Calculated properties

At the r2SCAN-D4/SMD//B3LYP-D4 level, the aqueous cleavage of the Si-Si bond of Si(OH)3-Si(SiH3)(GeH3)2 (a cluster model of SiGe) by OH⁻ (3 further explicit waters, etchant at 1 mol/L, associative path) (remark: this method missed its lab check) shows a Gibbs free energy of the reactant complex relative to the separated reactants at 25 °C of -25.8 kJ mol⁻¹, an activation free energy ΔG‡ from the isolated reactants to TS1 at 25 °C (H transfer with formation of the Si-O bond) of 31.3 kJ mol⁻¹, a ΔG(INT1, adduct) at 25 °C relative to separated reactants of 9.7 kJ mol⁻¹, a Gibbs energy of the 2nd intermediate with respect to the infinitely separated reactants at 25 °C (bond ruptured, new group attached to the centre) of -53.1 kJ mol⁻¹, a TS3 free energy referenced to the free reactants (H transfer, 25 °C) of -41.7 kJ mol⁻¹ and a relative Gibbs energy of the post-reaction complex (25 °C, separated reactants as zero) of -102.6 kJ mol⁻¹.
At the ωB97M-V/C-PCM//B3LYP-D4 level, the rupture of the Si–N linkage upon H2F3⁻ attack on Si(NHSiH3)(NH2)2–NH2 (a molecular model of silicon nitride) in aqueous media (associative pathway, 3 additional explicit waters, etchant concentration 1 mol/L) (remark: this method missed its lab check) shows a Gibbs free energy of the reactant complex relative to the separated reactants at 25 °C of 8.3 kJ mol⁻¹, a Gibbs free energy of the first transition state (Si-F bond formation) relative to the separated reactants at 25 °C of 34.9 kJ mol⁻¹, a ΔG(INT1, adduct) at 25 °C relative to separated reactants of -30.5 kJ mol⁻¹, a free energy of intermediate 2 (an adduct) with respect to the isolated reactants at 25 °C of -32.3 kJ mol⁻¹, a Gibbs energy of the Si–N cleavage/H-transfer transition state TS2 at 25 °C relative to the reactants at infinite separation of -10.3 kJ mol⁻¹ and a relative Gibbs energy of the post-reaction complex (25 °C, separated reactants as zero) of -86.9 kJ mol⁻¹.
At the ωB97M-V/SMD//B3LYP-D4 level, the aqueous oxidation of the Ge-Ge bond of Ge(OGeH3)2(GeH3)-GeH3 (a cluster model of germanium under its native oxide) by H2O2 (stepwise oxidation mechanism, 3 additional explicit waters, etchant concentration 1 mol/L) (remark: this method missed its lab check) shows a Gibbs free energy of the reactant complex relative to the separated reactants at 25 °C of 18.3 kJ mol⁻¹, a Gibbs free energy change for forming the intermediate adduct from the separated reactants at 25 °C of 87.8 kJ mol⁻¹, a ΔG(TS2) vs. separated reactants (Ge–O forming, Ge–Ge and O–O breaking, 25 °C) of 130.9 kJ mol⁻¹ and a relative Gibbs energy of the post-reaction complex (25 °C, separated reactants as zero) of -366.0 kJ mol⁻¹.
At the LC-ωPBE-D3(BJ)/SMD//B3LYP-D4 level, the aqueous cleavage of the Si-O bond of Si(CH3)2-O in the ring Si(CH3)2O(SiH2O)3 (a cluster model of a low-k organosilicate) by HF2⁻ (associative pathway, 3 additional explicit waters, etchant concentration 1 mol/L) (remark: this method missed its lab check) shows a Gibbs free energy of the reactant complex relative to the separated reactants at 25 °C of 34.2 kJ mol⁻¹, a Gibbs free energy of the first transition state (Si-F bond formation) relative to the separated reactants at 25 °C of 79.2 kJ mol⁻¹, a Gibbs free energy change for forming the intermediate adduct from the separated reactants at 25 °C of 76.0 kJ mol⁻¹ and a relative Gibbs energy of the post-reaction complex (25 °C, separated reactants as zero) of 29.2 kJ mol⁻¹.
At the r2SCAN-D4/SMD//B3LYP-D4 level, the breaking of the silicon-silicon bond in SiH2(SiH3)-SiH3 (a molecular model of silicon) by HF under aqueous conditions (cluster-continuum, 1 added explicit waters, etchant at 1 M, addition–elimination via an adduct) (remark: this method missed its lab check) shows a Gibbs free energy of the reactant complex relative to the separated reactants at 25 °C of 23.3 kJ mol⁻¹, an activation free energy ΔG‡ from the isolated reactants to TS1 at 25 °C (H transfer with formation of the Si-F bond) of 149.6 kJ mol⁻¹, a ΔG‡ measured from the separated reactants at 25 °C (TS2: Si–Si scission and H transfer) of 147.8 kJ mol⁻¹ and a relative Gibbs energy of the post-reaction complex (25 °C, separated reactants as zero) of -42.5 kJ mol⁻¹.
According to LC-ωPBE-D3(BJ)/SMD//B3LYP-D4, the rupture of the Si–N linkage upon HF2⁻ attack on Si(OH)3–NHSiH3 (a molecular model of silicon nitride) in aqueous media (associative pathway, 6 additional explicit waters, etchant concentration 1 mol/L) (remark: this method missed its lab check) has a Gibbs free energy of the reactant complex relative to the separated reactants at 25 °C of 14.7 kJ mol⁻¹, a Gibbs free energy of the first transition state (Si-F bond formation) relative to the separated reactants at 25 °C of 54.7 kJ mol⁻¹, a Gibbs free energy change for forming the intermediate adduct from the separated reactants at 25 °C of 2.1 kJ mol⁻¹, a G(TS2) − G(separated reactants) for the Si–N bond-breaking step at 25 °C of 9.0 kJ mol⁻¹ and a relative Gibbs energy of the post-reaction complex (25 °C, separated reactants as zero) of -20.8 kJ mol⁻¹.
At the LC-ωPBE-D3(BJ)/SMD//B3LYP-D4 level, Si-N bond breaking by H2O (aqueous, Si3N4 cluster model Si(NH2)3-NH2) (4 additional explicit water molecules, pure water, associative mechanism) (remark: this method missed its lab check) shows a Gibbs free energy of the reactant complex relative to the separated reactants at 25 °C of 8.4 kJ mol⁻¹, a Gibbs free energy of the first transition state (Si-O bond formation) relative to the separated reactants at 25 °C of 73.6 kJ mol⁻¹, a ΔG(INT1, adduct) at 25 °C relative to separated reactants of -11.8 kJ mol⁻¹, a free energy of intermediate 2 (an adduct) with respect to the isolated reactants at 25 °C of -9.1 kJ mol⁻¹, a G(TS2) − G(separated reactants) for the Si–N bond-breaking step at 25 °C of -4.3 kJ mol⁻¹ and a relative Gibbs energy of the post-reaction complex (25 °C, separated reactants as zero) of -76.6 kJ mol⁻¹.
According to ωB97M-V/C-PCM//B3LYP-D4, the aqueous oxidation of the Si-Si bond of SiH2-Si on an edge of a ten-atom cage cut from silicon and capped with H, as on a (100) face (a cluster model of silicon) by ClO⁻ (3 further explicit waters, etchant at 1 mol/L, multistep oxidation) (remark: this method missed its lab check) has a Gibbs free energy of the reactant complex relative to the separated reactants at 25 °C of 35.4 kJ mol⁻¹, a Gibbs free energy of the first transition state (Si-O bond formation) relative to the separated reactants at 25 °C of 42.6 kJ mol⁻¹, a Gibbs free energy change for forming the intermediate adduct from the separated reactants at 25 °C of 34.0 kJ mol⁻¹, a Gibbs energy of the second transition state relative to the separated reactants (Si-O forms, Si-Si breaks and O-Cl breaks, 25 °C) of 58.3 kJ/mol and a relative Gibbs energy of the post-reaction complex (25 °C, separated reactants as zero) of -425.6 kJ mol⁻¹.
According to PBE0-D3(BJ)/SMD//B3LYP-D4, Si-N bond breaking by H2O (aqueous, Si3N4 cluster model Si(NH2)2(OH)-NHSiH3) (2 additional explicit water molecules, pure water, associative mechanism) (remark: this method missed its lab check) has a Gibbs free energy of the reactant complex relative to the separated reactants at 25 °C of 4.8 kJ mol⁻¹, a Gibbs free energy of the first transition state (Si-O bond formation and 2 H transfers) relative to the separated reactants at 25 °C of 54.9 kJ mol⁻¹, a ΔG(INT1, adduct) at 25 °C relative to separated reactants of -6.3 kJ mol⁻¹, a Gibbs free energy change from the isolated reactants to the second transition state (hydrogen transfer) at 25 °C of 27.2 kJ mol⁻¹, a free energy of intermediate 2 (an adduct) with respect to the isolated reactants at 25 °C of 29.5 kJ mol⁻¹ and a relative Gibbs energy of intermediate 3 (adduct, 25 °C, separated reactants = 0) of 16.9 kJ mol⁻¹.
According to LC-ωPBE-D3(BJ)/SMD//B3LYP-D4, the aqueous cleavage of the Si-N bond of the silicon-rich nitride cluster model Si(SiH3)2(NH2)-NHSiH3 by H3PO4 (associative pathway, 3 additional explicit waters, etchant concentration 1 mol/L) (remark: this method missed its lab check) has a Gibbs free energy of the reactant complex relative to the separated reactants at 25 °C of -4.4 kJ mol⁻¹, a ΔG(INT1, adduct) at 25 °C relative to separated reactants of -22.5 kJ mol⁻¹, a Gibbs free energy change from the isolated reactants to the second transition state (hydrogen transfer) at 25 °C of -12.3 kJ mol⁻¹, a free energy of intermediate 2 (an adduct) with respect to the isolated reactants at 25 °C of -33.6 kJ mol⁻¹ and a relative Gibbs energy of the post-reaction complex (25 °C, separated reactants as zero) of -19.7 kJ mol⁻¹.
At the DLPNO-CCSD(T)/CBS//B3LYP-D4 plus ωB97M-V/SMD solvation level, the solution-phase oxidation by ClO⁻ of the Si–Si linkage in Si(SiH3)2F–SiH3 (a cluster mimicking silicon, with water as solvent) (stepwise oxidation mechanism, 3 additional explicit waters, etchant concentration 1 mol/L) (remark: this method missed its lab check) shows a Gibbs free energy of the reactant complex relative to the separated reactants at 25 °C of 42.4 kJ mol⁻¹, a Gibbs free energy change for forming the intermediate adduct from the separated reactants at 25 °C of 9.4 kJ mol⁻¹, a Gibbs energy of the second transition state relative to the separated reactants (Si-O forms, Si-Si breaks and O-Cl breaks, 25 °C) of 36.2 kJ/mol and a relative Gibbs energy of the post-reaction complex (25 °C, separated reactants as zero) of -485.7 kJ mol⁻¹.
At the PBE0-D3(BJ)/SMD//B3LYP-D4 level, the aqueous oxidation of the Ge-Ge bond of Ge(OGeH3)2(GeH3)-GeH3 (a cluster model of germanium under its native oxide) by HO2⁻ (stepwise oxidation mechanism, 3 additional explicit waters, etchant concentration 1 mol/L) (remark: this method missed its lab check) shows a Gibbs free energy of the reactant complex relative to the separated reactants at 25 °C of 21.2 kJ mol⁻¹, a Gibbs free energy change for forming the intermediate adduct from the separated reactants at 25 °C of 21.2 kJ mol⁻¹, a ΔG(TS2) vs. separated reactants (Ge–O forming, Ge–Ge and O–O breaking, 25 °C) of 62.6 kJ mol⁻¹ and a relative Gibbs energy of the post-reaction complex (25 °C, separated reactants as zero) of -350.2 kJ mol⁻¹.